DFT results

Within HSE06, Pt on Si's site in 3C-SiC (space group F-43m) (3C polytype, charge +1, spin 1/2, about C1 symmetry) is found to have a combined contribution of all carbon atoms to the net spin magnetisation of 0.58 electrons, a combined contribution of all platinum atoms to the net spin magnetisation of 0.28 electrons and a combined contribution of all silicon atoms to the net spin magnetisation of 0.13 electrons.